Simulation summary

- cubic Ru (Fm-3m), interstitial O at the intrinsic stacking fault on (111): PBEsol on rescaled r2SCAN geometries (VASP) (remark: not checked against measurements) segregation energy for the most stable site in the planar fault, with negative values meaning binding 0.492 eV, E$_{seg}$ at the most stable site near the fault, negative for binding 0.232 eV
- SiC (F-43m), Sb on Si's site at the intrinsic stacking fault on (111), charge +1: PBEsol on rescaled r2SCAN geometries (VASP) (remark: not checked against measurements; uncertain by about 0.01 eV from the potential step across the fault) dopant segregation energy at the site closest to the fault plane, taken from the side of the polar fault with the lower dopant energy, negative values meaning segregation is favored 0.105 eV, minimum segregation energy over sites near the planar fault, for the side of the polar fault on which the defect has the lower energy, negative if bound to the fault 0.031 eV